Computed values

According to r2SCAN+rVV10, the TiC(100)-supported Cu_3 cluster (bare support) (lowest flat-lying form) has a r_min(Cu-Cu) within the cluster of 2.35 Å, a minimum distance to surface C atoms of 1.89 Å, a Σq_Bader over the cluster atoms of 0.23 e, a Hirshfeld net spin population N↑ − N↓ of the cluster of 0.0 Bohr magnetons and an adhesion energy of the cluster to the support, without cluster relaxation energy (positive = attractive) of 5.81 eV.
At the r2SCAN + Boltzmann transport with a constant mean free path level, CdZr₂ (space group I4/mmm) (r2SCAN structure) (remark: not checked against measurements) shows a transverse orbital magnetoresistance Δρ/ρ at Bλ = 100 T nm (averaged over three axes) of 1.4 %, a transverse orbital magnetoresistance Δρ/ρ at Bλ = 1000 T nm (averaged over three axes) of 55 %, a longitudinal orbital MR (three-axis average, field × mean free path = 100 T nm) of 0.74 % and a longitudinal orbital MR (three-axis average, field × mean free path = 1000 T nm) of 18 %.
At the RPBE-D3//r2SCAN+rVV10 level, the β-Si₃N₄(0001) surface bearing 6.0 NH₂ and 6.0 NH per nm², with adsorbed NH₃ (coverage 0.67 per nm², intact) (remark: not checked against measurements) shows a ΔE_ads (negative means binding) of -0.31 eV.
At the DFT-r2SCAN level, a Zn atom (neighbours O at 1.96, 2.02 and 2.15 Å; H at 1.62 Å; nearest metal Zn at 2.81 Å; 1.62 Å from the defect) at interstitial H (charge -1; as H on metal; nearest metals Zn at 1.6 Å, Zn at 1.7 Å, Zn at 2.2 Å, Zn at 2.8 Å and Zn at 3.2 Å) in amorphous Ga-Zn oxide (Ga:Zn = 1:5) (remark: such values missed their lab check; a learned potential made the glass; usually not the lowest form at this charge; includes a lasting rearrangement of the glass) shows a ⁶⁷Zn quadrupolar coupling constant C_Q of -20.1 MHz and an EFG asymmetry parameter η of 0.68.
At the r2SCAN on r2SCAN+rVV10 geometries level, an O atom (bonded to C, and to 2 Mo of the surface) of intact adsorbed hexafluoroacetylacetone (enol) on Mo(110) (clean surface) (coverage 0.89 per nm²) shows a Bader charge on O in the ground state of -1.15 e, an O Bader charge (core-hole state, incl. hole charge) of -0.74 e and a Bader electrons gained by the adsorbate upon core-hole creation (overestimates the charge transfer) of 0.67.
At the r2SCAN+rVV10 level, Hf-substituted perovskite SrTiO₃ (1 Hf on Ti sites per 4 formula units) ((001) film clamped to the lattice of SrRuO3, space group P4) (remark: not checked against measurements; functionals give different space groups; for one orientation of the dopants) shows an O weight at the valence band maximum (VBM) of 0.97 and a titanium character of the conduction-band-edge states of 0.96.
According to r2SCAN ΔSCF on r2SCAN+rVV10 geometries, a Cl atom (in a molecule with no bond to the surface; bonded to Si; accepting 2 H bonds from O) of intact adsorbed SiMe3Cl on amorphous SiO2 with 4.1 OH per nm² (coverage 0.69 per nm²) (remark: its lab check passed, but had no case like this; one small patch, and a learned potential made the glass; the surface is metastable, as it has a lower form) has a Cl 2p3/2 binding energy (referenced to the vacuum level of the adsorbate-free surface, calibrated to one measured line) of 205.44 eV.
According to DFT-PBEsol, a substitutional platinum impurity at the cobalt site in CaF2-type CoSi₂ (remark: not checked against measurements) has a trace of the relaxation volume tensor of 9.0 Å³, a slope of the defect formation energy versus biaxial strain in the (001) plane (tensile positive) of -85 meV/% and a slope of defect formation energy vs. axial tensile strain, uniaxial stress in the [100] direction of -26 meV/%.